Computed values

[r²SCAN] melt-quenched amorphous InGaZnO₄ (quench rate 3 K/ps), Zn atom (bonded to 3 O; to 4 O without the defect; 3.18 Å from the defect) at interstitial H (charge -1; as a hydroxyl; nearest metals In at 2.5 Å, In at 2.5 Å, In at 2.7 Å, Zn at 2.8 Å and Zn at 2.8 Å) (remark: such values missed their lab check; a learned potential made the glass; it may ionize in a larger cell; metals trap two of the electrons, and in HSE06 such forms are almost never as stable as charge +1; includes a lasting rearrangement of the glass): quadrupole coupling C_Q of ⁶⁷Zn = 47.3 MHz, field-gradient asymmetry η = 0.47